Calculated properties

1. Sr2RuRhO6 (space group R-3, #148), neutral interstitial hydrogen atom, periodic cell with 30 atoms: r²SCAN50 (remark: doubtful) theoretical largest gap near EF 4.365 eV, theoretical energy gap between occupied and unoccupied states 4.365 eV
2. trigonal GdH3, neutral interstitial lithium atom, periodic cell with 24 atoms: DFT-HSE06 average DOS within approximately ±0.4 eV of the Fermi level 0.068 states/eV per atom, M_tot per cell 42.44 μ_B, largest on-site spin moment 6.907 μ_B
3. V7Pt (space group I4/mmm, #139), tungsten substituting for vanadium (next to 4 Pt and 10 V), 1 out of 28: DFT-r2SCAN cell length a 4.226 Å, cell length c 12.02 Å, ⟨dNN⟩ (dopant site, 14-fold coordination) 2.787 Å, volume change per atom 0.623 %
4. TaPd6Cu5, (010) film, about 12 Å thick ({110} on the underlying tetragonal axes), with Au for the outermost Cu: DFT-PBEsol E_vac − EF 5.03 eV
5. SrAg3Ga2 (space group P-1, #2), neutral interstitial carbon atom, 24-atom cell, chemical potentials of the pure elements: MACE-MPA-0 (machine-learned potential) formation energy 2.56 eV
6. Ru2CuAl3 (space group P4/nmm, #129): SevenNet-l3i5 (machine-learned potential) elastic constant C44 55.17 GPa, isotropic Poisson ratio (VRH) 0.365, vL (polycrystal) 5.822 km/s, polycrystalline shear wave velocity 2.681 km/s, elastic Debye temperature θD 377.8 K
7. Au5Ag2Zn5 (space group C2/m, #12): DFT-r2SCAN average DOS within approximately ±0.4 eV of the Fermi level 0.275 states/eV per atom
8. TiRuP (space group P-62m, #189), (10-10) surface, film thickness 21.5 Å: DFT (LDA) average DOS within approximately ±0.2 eV of the Fermi level 0.778 states/eV per atom